First-principles data

SevenNet-l3i5 (machine-learned potential) predicts that Ge2OF5 (space group #12) has a ΔHf of -2.2 eV per atom. DFT-HSE06 predicts that stannite Cu2CdSiTe4 (space group I-42m) (at 4 GPa) has a calculated bandgap energy of 1.3 eV. RPBE gives Zr4CN3 (space group #65) (ε_biax = +1.5% in the (001) plane) a mean density of states in a window of roughly ±0.2 eV centred on EF of 0.289 states/eV per atom. DFT-PBE predicts that Au2Na (space group Fd-3m) (+1.5% uniaxial strain along [110], other dimensions held) has a mean nearest-neighbour distance of 2.970 Å, a smallest first-neighbour distance of sodium of 3.288 Å and a distance from Na to its farthest first-shell neighbor of 3.468 Å.